Calculated properties

Task: estimate the r2SCAN result for a near-interface O vacancy with incorporated NH in model 2 of the a-SiO<sub>2</sub>/a-InGaZnO<sub>4</sub> stack (1.7 Å into the a-SiO<sub>2</sub> from interface 1) (remark: one site in one model; shallow levels aren't counted).
Answer: stable charge state across the a-InGaZnO<sub>4</sub> band gap 0.00 e